DFT results

1. bixbyite In2O3 (Ia-3), Zr on In's site next to interstitial F, charge +1, spin 1/2, on the In site with 6 O at a mean 2.19 Å, about C1 symmetry, nucleus: In with 6 O at 2.11 to 2.33 Å, 2.33 Å from the atom with the most spin: PBEsol on HSE06 geometries (remark: a lower, rearranged state exists; the isotropic part lacks core polarization) Fermi contact hyperfine parameter a of ¹¹⁵In -50.9 MHz, b(¹¹⁵In) (A∥ = a + 2b) -1.16 MHz
2. InP, substitutional sodium impurity at the indium site (Na(In)), charge -1, spin 1/2, about C3v symmetry, nucleus: In with 4 P at 2.55 to 2.57 Å, 2.56 Å from the atom with the most spin, mean of 3 alike: PBEsol on HSE06 geometries (remark: the isotropic part lacks core polarization) Fermi contact hyperfine parameter a of ¹¹⁵In -65.8 MHz, b(¹¹⁵In) (A∥ = a + 2b) -2.19 MHz